Calculated properties

Fe4N in P-43m, cubic by DFT (PBE) → electronic density of states near the Fermi level (within about 0.2 eV) 1.177 states/eV per atom
Pb2SSe in R-3m by DFT (PBEsol) → D_calc 8.073 g/cm3, average nearest-neighbor distance ⟨d_NN⟩ 2.982 angstrom, cell parameter a 4.244 angstrom, lattice constant c 20.79 angstrom, average of the 6 shortest interatomic distances from the Pb site 3.001 angstrom
TiOF2 in P4/mmm, tetragonal, at 1.5 gigapascals by WC → calculated minimum direct energy gap 2.184 eV
PbTaCSn in R3m, rhombohedral by r2SCAN+rVV10 → formation energy per atom 0.4 eV per atom